Computed values

BEEF-vdW gives the Pt$_{2}$LaSrAs$_{2}$ (11-20) surface (space group #164) (4.3 Å thick) a work function of 3.77 eV. SOGGA predicts that a (010) slab of Mo$_{2}$WNb$_{3}$ (~8 Å thick ({100} of the parent tetragonal lattice), outermost Mo replaced by Re) has a work function of 3.93 eV.